{"formula": "Lu2Ge2O7", "sg": "C2/m", "xc": "hybrid DFT (HSE06)", "computed band gap [eV]": 5.74}
{"formula": "CsRbO2Cl", "sg": "Cm", "case": "(010) surface, 7.3 Å film", "xc": "mBEEF", "remark": "doubtful: the cells may differ in a second way, such as a distortion that only some of them made, so their differences needn't come from the stated change", "density of states within about 0.2 eV of the Fermi level [states/eV per atom]": 1.136}
{"formula": "LaRuSn", "sg": "No. 12", "xc": "hybrid DFT (HSE06)", "density of states within about 0.4 eV of the Fermi level [states/eV per atom]": 0.336}
{"formula": "CdZn2O3", "sg": "Pm", "case": "Fe substituting for Zn (site 2 of 4), 1 in 8", "xc": "BEEF-vdW", "remark": "doubtful: the moment doesn't fit the electron count, so bands are partly filled on this k-mesh", "net spin moment of the cell [μB]": 4.496, "largest spin moment on one atom [μB]": 3.687}
{"formula": "MnN", "sg": "I4/m", "case": "(110) surface, 10.5 Å film", "xc": "DFT (r2SCAN)", "mean distance to the nearest neighbour [Å]": 1.780, "distance between the film's outermost nuclei [Å]": 8.797, "shortest distance between two atoms [Å]": 1.747}
{"formula": "Cs₂ZrCl₄Br₂", "sg": "No. 12", "case": "(110)-oriented surface, slab thickness = 12.7 Å", "xc": "DFT (r2SCAN)", "computed smallest direct gap [eV]": 3.659}
{"formula": "scheelite-type BaMoO4", "sg": "I41/a", "case": "(001) surface, 6.3 Å film", "xc": "HISS", "computed smallest direct gap [eV]": 6.416, "experimental value": "bulk BaMoO4 (scheelite, I41/a): optical gap 4.3 eV (powder, solid-state synthesis at 900 C, crystallite size 154 nm, UV-Vis absorption)"}
{"formula": "Pb2MgGeSe3S", "sg": "Pmm2", "xc": "hybrid DFT (HSE06)", "energy of mixing from Pb2MgGeS4 and Pb2MgGeSe4 in the Pmm2 structure [meV/atom]": 7.001}
{"formula": "InGaSe₃", "sg": "No. 36", "case": "2D sheet, 1-layer slab", "xc": "HSE06+D3(BJ)", "computed band gap [eV]": 2.19}
{"formula": "Sr₃GeO₅", "sg": "No. 140", "case": "substitutional Ga impurity at the Ge site, 1 out of 4", "xc": "HSEsol", "computed widest gap near the Fermi level [eV]": 4.239, "computed gap between filled and empty levels [eV]": 0.000, "net spin moment of the cell [μB]": 1, "largest spin moment on one atom [μB]": 0.248}
{"formula": "CoNi₂Sn₄", "sg": "No. 12", "xc": "DFT-PBEsol", "volume [Å³ per atom]": 17.4}
{"formula": "ZrAg2", "sg": "I4/mmm", "case": "(100) surface, 3.5 Å film", "xc": "DFT (LDA)", "remark": "doubtful: it includes the strain energy of another functional's geometry", "surface energy [J/m²]": 2.04}
{"formula": "Pt3Pd2Zn4", "sg": "P-3m1", "case": "(11-20) surface, 6.4 Å film", "xc": "hybrid DFT (HSE06)", "density of states within about 0.2 eV of the Fermi level [states/eV per atom]": 0.279}
{"formula": "Hf4Ti4NiPd3", "sg": "Pm", "xc": "vdW-DF-cx", "remark": "doubtful: it includes the strain energy of another functional's geometry", "energy of mixing from HfTiNi and HfTiPd in the Pnma structure [meV/atom]": 1.862}
{"formula": "La₃RhAg₂In₃", "sg": "No. 157", "case": "substitutional Zn impurity at the In site, 1 out of 9", "xc": "BEEF-vdW", "substitution energy [eV]": 0.39}
{"formula": "MoP", "sg": "P3m1", "case": "Lu substituting for Mo, 1 in 18", "xc": "PET-MAD-S 1.6 (machine-learned potential)", "substitution energy [eV]": -0.39}